DFT results

a-SiO2 at a surface coverage of 4.1 OH/nm², reaction (O)2Sn(NMe2)2* + H2O → (O)2Sn(NMe2)(OH)* + HNMe2 (co-reactant's ligand exchange; following O-H* + Sn(NMe2)4 → O-Sn(NMe2)3* + HNMe2 and then O-H* + O-Sn(NMe2)3* → (O)2Sn(NMe2)2* + HNMe2; the grafted Sn is bonded to two O of the surface), computational cell spanning 1.45 nm^2 / HSE06-D3(BJ)//r²SCAN+rVV10 (remark: one patch of a glass that a learned potential made) / lowest unoccupied level of the slab (after the step, with any gaseous product gone, relative to vacuum) -2.27 eV
H-saturated Si(100)-2×1 (two H per dimer, one on each Si), reaction Si-H* + Ge2H6 → Si-GeH3* + GeH4 (ligand exchange on a hydrogen-ended surface; GeH3 = germyl), computational cell spanning 1.18 nm^2 / HSE06-D3(BJ)//r²SCAN+rVV10 (remark: its k-points omit Γ, so the gap may be too wide) / lowest unoccupied level of the slab (after the step, with any gaseous product gone, relative to vacuum) -3.56 eV